DFT results

Task: estimate the DFT (LDA) result for BaRbFe₄As₄ (Cmmm, #65) (no spin).
Answer: calculated band-gap energy 0.00 eV

Task: estimate the DFT (LDA) result for ordered Hf₀.₅Zr₀.₅O₂ (Pc, #7) (+0.5% biaxial strain in the (010) plane).
Answer: calculated band-gap energy 3.70 eV

Q: What does HSE06@PBE give for ordered Cd₀.₂₅Zn₀.₇₅Te (Cm, #8) (-0.75% biaxial strain in the (001) plane)?
A: The calculated band-gap energy is 1.90 eV.

Q: What does DFT (PBEsol) give for ordered Ta₀.₂₅Nb₀.₇₅ (Pm3̄n, #223)?
A: The calculated band-gap energy is 0.00 eV.

Task: estimate the PBE+U result for KFeTe2 (C2/c) (+3% biaxial strain in the (010) plane, other dimensions held).
Answer: net magnetic moment μ 0.00 μB per atom

Task: estimate the PBE0@PBE result for NaHTa2O6 (R3).
Answer: calculated direct band gap 6.233 eV

Task: estimate the DFT (LDA) result for C36 NbCo₂ (at 20 GPa).
Answer: DOS near EF (about ±0.4 eV) 1.381 states/eV per atom

Q: What does RPBE give for CaF2-type platinum dialuminide?
A: The DOS near EF (about ±0.2 eV) is 0.402 states/eV per atom and the Fermi velocity averaged over the Fermi surface is 9.857 10⁵ m/s.

Task: estimate the DFT (LDA) result for chromium(II) bromide (CrBr₂) (P1̄, #2) (+0.5% biaxial strain in the (001) plane).
Answer: net magnetic moment μ 0.00 μB per atom

Q: What does PBE+D3(BJ) give for TlInTe5 (I-4) (I-4 order with 100% unlike pairs)?
A: The volume is 34.4 Å³ per atom.

Task: estimate the DFT (PBEsol) result for HfZrCrN₃ (P3m1, #156) (+0.75% uniaxial strain along [1-100]).
Answer: net magnetic moment μ 0.00 μB per atom

Task: estimate the SevenNet-0 (machine-learned potential) result for ordered Cd₀.₇₅Zn₀.₂₅Se (Cm, #8) (+1% biaxial strain in the (010) plane).
Answer: strain energy per atom 1.170 meV/atom and average in-plane stress (tensile positive) 0.670 GPa

Q: What does PET-OMAD-S (machine-learned potential) give for ordered Ta₀.₃₇₅Nb₀.₆₂₅N (P3m1, #156) (+0.5% uniaxial strain along [0001])?
A: The volume is 10.7 Å³ per atom.

Task: estimate the DFT (LDA) result for CoNiAl₂ (P4/mmm, #123).
Answer: volume 11.1 Å³ per atom

Q: What does MACE-MPA-0 (machine-learned potential) give for α-GeTe (R3m) (-2.4% biaxial strain in the (0001) plane) (remark: without LO-TO splitting)?
A: The highest Γ-point phonon frequency is 155 cm^-1.
Experimentally, unstrained GeTe (rhombohedral, R3m) has a highest zone-centre phonon of 123 cm⁻¹ (A1 mode, Raman).

Task: estimate the PBEsol+D3(BJ) result for In4GaAlAs6 (Cm) (at 3 GPa).
Answer: calculated band-gap energy 0.19 eV